{"formula": "Ba2Sr3CaO6", "sg": "C2, #5", "xc": "PBEsol", "energy of mixing from Sr5CaO6 and Ba5CaO6 in the C2/m structure [meV/atom]": 16.98}